- β-Si₃N₄(10-10) surface, modified from bare by replacing 2 N with 3 O (3.0 nm⁻²), recoil ejection of Si from the surface, single MD trajectory, 22.08 eV outward normal recoil of Si (1 Si-N, 3 Si-O surface bonds, depth 1.04 Å below the top atom), cell area 1.32 nm², 0 K: r2SCAN molecular dynamics potential energy gained by the system at time 4.48 fs 3.26 eV, potential energy gained by the system at time 9.55 fs 6.96 eV, potential energy gained by the system at time 14.19 fs 8.29 eV, potential energy gained by the system at time 20.14 fs 10.01 eV, potential energy gained by the system at time 26.73 fs 12.38 eV, potential energy gained by the system at time 33.18 fs 14.31 eV
- reaction TiF4* + H* → TiF3* + HF* on Al-terminated γ-TiAl(110) precovered with 8.8 H per nm², lateral cell area: 1.37 nm²: harmonic transition-state theory on rev-vdW-DF2 (remark: this method missed its lab check on clean surfaces' barriers; a lower path, on which other bonds change too, may exist; only an estimate, as no saddle converged; may be too fast, as any rise to the separated fragments isn't counted) log10 of the site-normalized forward rate constant in s⁻¹ at unit coverages, 200 °C -11.0, log10 of the site-normalized forward rate constant in s⁻¹ at unit coverages, 300 °C -6.6, log10 of the site-normalized forward rate constant in s⁻¹ at unit coverages, 400 °C -3.6
- V-O bond breaking by HF(aq) in V₂O₅ modeled as a VO(OH)₂-OVO(OH)₂ cluster, extra explicit waters: 3, etchant: 1 M, path: new group binds to the metal first: LC-ωPBE-D3(BJ)/SMD//B3LYP-D4 (remark: this method missed its lab check; the change with temperature is unreliable; the metal has fewer neighbors than in many solids, so may react far more easily than its film; the metal may hold too few waters; ωB97M-V's barriers on metals are below measured ones; forms with a further bridge, which can be much lower, were left out) log10 of the per-bond transition state theory rate in s⁻¹ at 80 °C in 1 M etchant 4.8
- the gas-phase silylation Ni(tmeda)Cl2 + SiHCl3 → Ni(SiCl3)(tmeda)Cl + HCl, tmeda: tetramethylethylenediamine: transition-state theory with Eckart tunneling on PW6B95-D3(BJ)//ωB97X-D3(BJ) (ωB97X-V for some structures) (remark: not checked against measurements) log10 rate constant (cm3 molecule-1 s-1, 100 °C, high-P limit) -31.9, log10 rate constant (cm3 molecule-1 s-1, 200 °C, high-P limit) -28.5, log10 rate constant (cm3 molecule-1 s-1, 300 °C, high-P limit) -26.2, log10 rate constant (cm3 molecule-1 s-1, 400 °C, high-P limit) -24.6
- cubic SrTiO₃ (Pm-3m) doped with Ce on 6.25% of the Sr sites (1.0×10²¹ cm⁻³), neutral dopants arranged periodically, fixed undoped r2SCAN cell, without spin-orbit interaction: TASK on r2SCAN geometries (remark: the same calculation in HSE06 missed its lab check; forms that distort the whole host were lower) Fermi level position above the VBM 2.987 eV, m*e,opt 0.777 m_e, bare plasma energy 1.36 eV
- initially clean Si(100)-p(2×2) with buckled dimers after adsorption of 10.2 S atoms per nm², A = 1.18 nm² per surface cell: rev-vdW-DF2//r2SCAN+rVV10 (remark: a rebuilt layer, which a real surface needn't reach; r2SCAN+rVV10 missed its lab check on level shifts) vacuum-level shift ΔE_vac from the unmodified surface, with the slab-interior potential as reference 0.74 eV
- surface reaction Al(iPr-amd)Cl₂(a) → AlCl₂(a) + iPr-amd(a) on a slab of Al-terminated NiAl(100), iPr-amd: N,N'-diisopropylacetamidinate: harmonic transition-state theory on RPBE//rev-vdW-DF2 (remark: the barrier may be far too high, as the path may not begin at the reactant's lowest pose) log10 of the forward rate coefficient in s⁻¹ at 200 °C 11.6, log10 of the forward rate coefficient in s⁻¹ at 300 °C 12.0, log10 of the forward rate coefficient in s⁻¹ at 400 °C 12.2, log10(k_rev/s⁻¹) at 300 °C, per site at unit coverages 2.2, log₁₀ of the surface reaction probability per collision from the gas phase at 300 °C -8.1
- wurtzite GaN, F atom occupying a N lattice site adjacent to a Sc atom occupying a Ga lattice site, lowest-energy configuration for each charge state: r2SCAN (remark: not checked against measurements) algebraically smallest eigenvalue of Pij, the elastic dipole tensor, in the +2 charge state with EF at the valence-band edge (positive if the crystal expands) 7.3 eV, intermediate principal value of the elastic dipole tensor (positive = expansive) for charge state +2, Fermi level at the VBM 16.7 eV, highest elastic dipole principal value for the defect with charge +2, Fermi level at the top of the valence band (expansion positive) 17.4 eV
- gas-phase ligand exchange between HfH₂F₂ and SiH₄ to form HfH₃F and SiH₃F: PW6B95-D3(BJ)//ωB97X-D3(BJ) (remark: not checked against measurements; the saddle lies below the separated products) enthalpy barrier at 298 K with respect to the free reactants on the singlet potential energy surface 91.4 kJ/mol
- acidic In–N hydrolysis (cluster: InCl₂(H₂O)-NH₂, model for: InN, etchant: aq. H₃O⁺), 3 extra explicit H2O, [etchant] = 1 M, hydrolysis pathway: PBE0-D3(BJ)/SMD//B3LYP-D4 (remark: this method missed its lab check; includes the metal's uptake of water; the metal may hold too few waters) Gibbs free energy of the product complex relative to the separated reactants at 25 °C -5.3 kJ/mol
- SiH₃ on Ru/Si-terminated RuSi(110) (CsCl type) with 14.4 Si/nm² precoverage, lateral cell area: 0.97 nm²: optB88-vdW//rev-vdW-DF2 (remark: the same calculation in rev-vdW-DF2 missed its lab check on clean surfaces; the surface itself rearranges) formation energy (reference species: SiH₄(g), H₂(g)) -0.52 eV, coverage-induced change in adsorption energy from the clean surface (positive if weaker) 0.69 eV
- bare diamond(100), with symmetric dimers (2×1), C atom (bonded to H, N and C, and to C of the surface) of intact adsorbed pyridine, at a coverage of 0.99/nm²: r2SCAN on r2SCAN+rVV10 geometries Q_Bader of C (ground state) 0.37 e, Bader charge on C in the core-hole state, including the charge of the hole -0.68 e, gain in QTAIM electron population of the adsorbate due to the core hole (exaggerates the charge transfer) 0.72
- interstitial H in amorphous In-Ga-Zn oxide (In:Ga:Zn = 3:1:2), 168-atom sample no. 3: HISS + transition-state theory with r2SCAN prefactors (remark: a learned potential made the glass; the activation energy is too high, to judge by measurements; corrected for the glass's own relaxation) log10 diffusion coefficient (cm²/s) of the defect with charge +1 at T = 100 °C -20.0, log10 diffusion coefficient (cm²/s) of the defect with charge +1 at T = 200 °C -15.9, log10 diffusion coefficient (cm²/s) of the defect with charge +1 at T = 300 °C -13.2, log10 diffusion coefficient (cm²/s) of the defect with charge +1 at T = 400 °C -11.4
- gaseous YCp2H⁺, doublet, rearranged, cation of: bis(cyclopentadienyl)hydridoyttrium: ωB97X-D3(BJ) shortest Y–C interatomic distance 2.453 angstrom, shortest Y–H interatomic distance 2.470 angstrom
- amorphous SiO₂ surface bearing 1.4 free OH groups per square nanometer, etch step (*O)2Si(OH)2 + H2O(g) → (*O)Si(OH)3 + *OH (H2O breaking the Si-O back bond, with a neighbouring group of the surface as the proton's relay; once the site has reacted with 1 H2O), Si site with initial Si-O bond lengths of 1.61, 1.63, 1.63 and 1.64 Å, cleavage of the 1.63 Å bond, 1.45 nm² surface cell: r2SCAN+rVV10 (remark: not checked against measurements; one patch of a glass that a learned potential made; one site of one small amorphous model; other bonds change too; the surface is metastable, as it has a lower form) reaction energy from separated reactants to product 0.44 eV
- MgF₂(110), reaction Mg* + 2 F* + Hacnac(g) → Mg vacancy + MgF(acnac)(g) + HF(g) (acnac = 4-iminopent-2-en-2-olate) at a top Mg atom (originally bonded to 5 F), A = 1.58 nm² per surface cell: r2SCAN+rVV10 (remark: this method missed its lab check on which materials etch) overall reaction energy per atom removed 5.57 eV